| Formula | Case | Theory | Remark | Result |
|---|---|---|---|---|
| SiO2 film on the Si(001) substrate in model 4 | mean line of the regular Si atoms inside the amorphous SiO2 in a stack | r2SCAN ΔSCF on HSE06 geometries | one small model of the interface; includes this model's interface dipole | EB(Si 2p) relative to E_VBM(Si), calibrated to one measured peak 103.51 eV |
| amorphous SiO2 sandwiched between Ru(0001) electrodes with 1.1 additional O atoms/nm² | Si atom (bonded to 3 O at 1.65 to 1.73 Å and 1 Ru at 2.34 Å; 2.1 Å into the amorphous SiO2 from the electrode's outer plane) in a stack | PBEsol ΔSCF on r2SCAN geometries | atoms' shifts narrowly missed their lab check; one small model of the interface; the oxide's binding energies are probably too high | Si 2p CEBE (zero at EF, scale calibrated to one measured line) 101.80 eV |
| ZrO2/SiO2 on Si(001) | mean line of the regular Si atoms inside the amorphous SiO2 on the channel's upper face in a stack | PBEsol ΔSCF on HSE06 geometries | one small model of the interface; includes this model's interface dipole | EB(Si 2p) relative to E_VBM(Si), calibrated to one measured peak 103.00 eV |
| sandwich of non-crystalline SiO2 between TaN(001) slabs (oxygen content raised by 4.0 atoms per nm²) | mean line of the regular Si atoms 3 to 5.5 Å from the metal in the amorphous SiO2 in a stack | PBEsol ΔSCF on r2SCAN geometries | one small model of the interface; the oxide's binding energies are probably too high | Si 2p CEBE (zero at EF, scale calibrated to one measured line) 103.33 eV |